Computed values

Q: What does rev-vdW-DF2 give for boron nitride (No. 187)?
A: The elastic modulus C33 is 35.23 GPa and the elastic modulus C44 is 6.05 GPa.